DFT results

With PET-MAD-S 1.6 (machine-learned potential), we obtain for Cs₂PbF₂Br₄ (I4/mmm, no. 139) an average volume per atom of 34.0 Å3/atom.

With r²SCAN+rVV10, we obtain for ordered Cd₀.₁₂₅Hg₀.₃₇₅Zn₀.₅S (P3m1, no. 156) a reciprocal of the direction-averaged inverse hole effective mass of 0.391 m0.

Calculations on H₂Cd₂O₃ (P-3m1, no. 164) with QSGW yield a calculated bandgap energy of 3.16 eV.

With r2SCAN, we obtain for LuNiZn4 (F-43m) (on the lattice of LuRuZn4) a D(E) averaged from about 0.2 eV below to about 0.2 eV above E_F of 0.587 states/eV per atom.

With rVV10, we obtain for CS₂ (P4₂/mnm, no. 136) (at 0.5 gigapascals) an average volume per atom of 24.4 Å3/atom.

With PBEsol, we obtain for Sc₂TiZnN (P4/mmm, no. 123) (-1.5% strain applied along the [001] axis) a D(E) averaged from about 0.2 eV below to about 0.2 eV above E_F of 0.526 states/eV per atom, an E_strained − E_unstrained of 3.280 meV/atom and a longitudinal stress in uniaxial tension (+) or compression (−) of -4.298 GPa.

With optPBE-vdW, we obtain for C₆H₁₆CoN₁₀O₈ (P-1, no. 2) (biaxially strained by +1.2% in the (001) plane) a net spin moment of 0.07 μ_B/atom.

Calculations on Pt₂SbN₃ (P2₁, no. 4) (lattice parameters set to Pt₂AsN₃ values) with HSE06 yield a calculated bandgap energy of 0.86 eV.

Calculations on InGa₂Sb₃As₆ (P3m1, no. 156) with r2SCAN yield a ΔH_f of -0.06 eV atom⁻¹.

Calculations on Ag₂O₃ (Fdd2, no. 43) (biaxially strained by +1% in the (100) plane) with r2SCAN yield an E_strained − E_unstrained of 1.110 meV/atom and an average of the two in-plane principal stresses (tension taken as positive) of 1.696 GPa.

Calculations on Mn₃CoNi₄ (P4/mmm, no. 123) with PBEsol+DMFT yield a largest long-lived d-shell local moment in the paramagnetic state of 2.271 Bohr magnetons and a maximum short-time (τ = 0) d-shell moment of 2.854 Bohr magnetons.

With SevenNet-0+D3(BJ) (machine-learned potential), we obtain for C₅H₅NO₃ (Pnma, no. 62) (at 1 gigapascals) (remark: without LO-TO splitting) a highest Γ-point phonon frequency of 3284 1/cm.

Calculations on Sc₂Ti₂BiSb (Cmcm, no. 63) with MACE-MPA-0 (machine-learned potential) yield a shear sound speed (polycrystalline) of 2.457 km/s and a Debye temperature from elastic constants of 292.9 K.

Calculations on ordered Al₂Sn₀.₅Si₀.₅Te (I-4, no. 82) with mBEEF yield a ΔH_f of -0.20 eV atom⁻¹.

With rev-vdW-DF2, we obtain for Ac₂SiI₂ (P-3m1, no. 164) (remark: without LO-TO splitting) a highest Γ-point phonon frequency of 251 1/cm.

With PBE0, we obtain for ordered Mg₀.₂₅Cd₀.₇₅S₀.₂₅Te₀.₇₅ (P3m1, no. 156) a calculated bandgap energy of 2.27 eV.